Calculated properties

AuRhY2C [P4/mmm, tetragonal]; r2SCAN meta-GGA; Vzz(Y) -14.1 ×10²¹ V/m²; EFG asymmetry parameter η at the Y site 0.35; Vzz(Rh) -22.0 ×10²¹ V/m²; EFG asymmetry parameter η at the Rh site 0.00; Vzz(C) -2.92 ×10²¹ V/m²; EFG asymmetry parameter η at the C site 0.00
LaPd2Au [R-3m]; r2SCAN meta-GGA; Vzz(La) -10.6 ×10²¹ V/m²; EFG asymmetry parameter η at the La site 0.00; modulus of the lanthanum nuclear quadrupole coupling e²Qq/h 53.0 MHz; highest zero-field quadrupole resonance frequency of the La nuclei 11.4 MHz; Vzz(Pd) 13.8 ×10²¹ V/m²; EFG asymmetry parameter η at the Pd site 0.00
Ir4ScLa2As3 [P-4m2, tetragonal]; r2SCAN meta-GGA; Vzz(La) 4.51 ×10²¹ V/m²; EFG asymmetry parameter η at the La site 0.07; modulus of the lanthanum nuclear quadrupole coupling e²Qq/h 22.5 MHz; highest zero-field quadrupole resonance frequency of the La nuclei 4.82 MHz; Vzz(Sc) 0.59 ×10²¹ V/m²; EFG asymmetry parameter η at the Sc site 0.00
Sb2Po2Se [R-3m, rhombohedral]; r2SCAN+rVV10; Vzz(Sb) -0.28 ×10²¹ V/m²; EFG asymmetry parameter η at the Sb site 0.00; modulus of the antimony nuclear quadrupole coupling e²Qq/h 3.67 MHz; highest zero-field quadrupole resonance frequency of the Sb nuclei 1.10 MHz; Vzz(Po) 6.98 ×10²¹ V/m²; EFG asymmetry parameter η at the Po site 0.00
Co2TiSc2 [Immm, orthorhombic]; r2SCAN meta-GGA; Vzz(Sc) -2.43 ×10²¹ V/m²; EFG asymmetry parameter η at the Sc site 0.77; modulus of the scandium nuclear quadrupole coupling e²Qq/h 12.9 MHz; highest zero-field quadrupole resonance frequency of the Sc nuclei 2.59 MHz; Vzz(Ti) 4.67 ×10²¹ V/m²; EFG asymmetry parameter η at the Ti site 0.47
Bi2SnTi6 [P-62m, hexagonal]; r2SCAN meta-GGA; Vzz(Sn) -10.2 ×10²¹ V/m²; EFG asymmetry parameter η at the Sn site 0.00; Vzz(Bi) 14.5 ×10²¹ V/m²; EFG asymmetry parameter η at the Bi site 0.00; modulus of the bismuth nuclear quadrupole coupling e²Qq/h 148 MHz; highest zero-field quadrupole resonance frequency of the Bi nuclei 24.7 MHz
CoCrB [Pnma, orthorhombic]; r2SCAN meta-GGA; Vzz(Cr) -1.54 ×10²¹ V/m²; EFG asymmetry parameter η at the Cr site 0.93; modulus of the chromium nuclear quadrupole coupling e²Qq/h 5.60 MHz; highest zero-field quadrupole resonance frequency of the Cr nuclei 3.18 MHz; Vzz(Co) -2.43 ×10²¹ V/m²; EFG asymmetry parameter η at the Co site 0.82
Yb2ZnS2O14Te2 [P-1, triclinic]; r2SCAN meta-GGA; Vzz(Zn) 4.56 ×10²¹ V/m²; EFG asymmetry parameter η at the Zn site 0.92; modulus of the zinc nuclear quadrupole coupling e²Qq/h 13.5 MHz; highest zero-field quadrupole resonance frequency of the Zn nuclei 3.61 MHz; Vzz(Te) -48.9 ×10²¹ V/m²; EFG asymmetry parameter η at the Te site 0.16
Ti4MgSe8 [R-3m, rhombohedral]; r2SCAN meta-GGA; Vzz(Mg) -0.06 ×10²¹ V/m²; EFG asymmetry parameter η at the Mg site 0.00; modulus of the magnesium nuclear quadrupole coupling e²Qq/h 0.290 MHz; highest zero-field quadrupole resonance frequency of the Mg nuclei 0.087 MHz
SrAg2Ga [Pnma]; r2SCAN meta-GGA; Vzz(Ga) 5.16 ×10²¹ V/m²; EFG asymmetry parameter η at the Ga site 0.04; modulus of the gallium nuclear quadrupole coupling e²Qq/h 21.3 MHz; highest zero-field quadrupole resonance frequency of the Ga nuclei 10.7 MHz
cubic TiS2 [Fd-3m]; r2SCAN meta-GGA; Vzz(Ti) 0.87 ×10²¹ V/m²; EFG asymmetry parameter η at the Ti site 0.00; modulus of the titanium nuclear quadrupole coupling e²Qq/h 5.18 MHz; highest zero-field quadrupole resonance frequency of the Ti nuclei 1.11 MHz; Vzz(S) -1.45 ×10²¹ V/m²; EFG asymmetry parameter η at the S site 0.00
SnInBiBr6 [P-31c, trigonal]; r2SCAN+rVV10; Vzz(Bi) 0.90 ×10²¹ V/m²; EFG asymmetry parameter η at the Bi site 0.00; modulus of the bismuth nuclear quadrupole coupling e²Qq/h 9.15 MHz; highest zero-field quadrupole resonance frequency of the Bi nuclei 1.53 MHz; Vzz(In) 0.42 ×10²¹ V/m²; EFG asymmetry parameter η at the In site 0.00